Compound & Space group & Case & Method & Remark & Result \\
\hline
orthorhombic La$_{2}$Ni$_{2}$GeP & Amm2, #38 & - & PBEsol & - & volume 19.5 Å³ per atom \\
Au & Fm-3m & In substituting for Au, 1 in 27 & PBEsol & doubtful & density of states within about 0.4 eV of the Fermi level 0.269 states/eV per atom \\